Computed values

Q: What does HSE06 (relaxed in HSE06) + transition-state theory with r2SCAN prefactors give for H_i in a-Ga-Sn-O (Ga:Sn = 1:1) (mean over sites) (remark: a learned potential made the glass; not checked against measurements; in r2SCAN it would probably ionise first at some sites)?
A: The log10 of the jump rate in Hz at 100 °C, lowest-barrier H hop between metal neighbours, charge state -1 is -2.8, the log10 of the jump rate in Hz at 250 °C, lowest-barrier H hop between metal neighbours, charge state -1 is 1.7 and the log10 of the jump rate in Hz at 400 °C, lowest-barrier H hop between metal neighbours, charge state -1 is 4.1.